TaCu₃Se₂S₂ (Cmm2); DFT-r2SCAN; pressure shift rate of the highest-frequency vibrational mode -0.2 cm-1/GPa; −∂ln ν/∂ln V for the topmost phonon mode -0.02; minimum phonon Gruneisen parameter with a low-frequency cutoff of 50 cm-1 -0.2; B 40 GPa
indium chromium fluoride InCrF₆ (R3̄); r²SCAN+U; cv at 298 K 0.582 kJ/(kg K)